Computed values

Q: What does PET-OMat-S (machine-learned potential) give for VCo3 [P63/mmc] (+3% biaxial strain in the (0001) plane, other dimensions held)?
A: The E_strained − E_unstrained is 28.35 meV per atom and the half-trace of the in-plane stress tensor (compression negative) is 12.90 GPa.

Q: What does r²SCAN give for Ge₁₂SiSn₃ [R3m] (+1.6% (0001) biaxial strain, out-of-plane dimension fixed)?
A: The E_strained − E_unstrained is 6.083 meV per atom and the half-trace of the in-plane stress tensor (compression negative) is 2.349 GPa.

Task: estimate the PBEsol result for CoCu₂La₂NiSi₄ [P4mm] ((110) in-plane biaxial strain of +1.5%).
Answer: E_strained − E_unstrained 4.362 meV per atom and half-trace of the in-plane stress tensor (compression negative) 2.932 GPa

Q: What does MACE-MPA-0 (machine-learned potential) give for CdHf₄Pt₄Zn₃ [P1̄] ((010) in-plane biaxial strain of +2.4%)?
A: The E_strained − E_unstrained is 15.45 meV per atom and the half-trace of the in-plane stress tensor (compression negative) is 5.648 GPa.

Task: estimate the Tersoff (force field) result for Ge₄Si [R3̄m] ((112̄0) in-plane biaxial strain of -2%).
Answer: E_strained − E_unstrained 10.47 meV per atom and half-trace of the in-plane stress tensor (compression negative) -3.919 GPa

Task: estimate the MACE-MPA-0 (machine-learned potential) result for Ag₃In₄Ni₅ [P3m1] (+4.5% uniaxial deformation along [112̄0]).
Answer: E_strained − E_unstrained 2.992 meV per atom and stress along the uniaxial loading direction (positive for tension) 2.151 GPa

Q: What does mBEEF give for pyrite-type platinum dioxide ((111) in-plane biaxial strain of -2.4%)?
A: The E_strained − E_unstrained is 23.53 meV per atom and the half-trace of the in-plane stress tensor (compression negative) is -16.06 GPa.

Task: estimate the PET-OMAD-S (machine-learned potential) result for Cu₂Rh₅ [Immm] (+2.4% uniaxial deformation along [001]).
Answer: E_strained − E_unstrained 6.245 meV per atom and stress along the uniaxial loading direction (positive for tension) 6.058 GPa